Computed values

* SiH3Cl(ads) on Si-terminated TiSi2(111), C54 phase: rev-vdW-DF2 (remark: a pose with a barely broken bond is lower; some starts fell apart, so it may be short-lived) Si–H bond length in the adsorbate 1.49 Å, Si–Cl bond length in the adsorbate 2.08 Å
* SiH4 adsorbed on Ir(111) precovered with 1.9 acac per nm², 1.61 nm² cell, acac: acetylacetonate: rev-vdW-DF2 (remark: an adsorbed state may be short-lived; it may split as it lands) Si–H bond length in the adsorbate 1.49 Å
* Si3H8 adsorbed on Si-terminated tetragonal WSi2(112): rev-vdW-DF2 Si–H bond length in the adsorbate 1.50 Å, length of the Si–Si bond in the adsorbed state 2.35 Å
* SiHOCH3 adsorbed on Si-terminated TaSi2(10-12): rev-vdW-DF2 (remark: the surface itself rearranges) Si–H bond length in the adsorbate 1.63 Å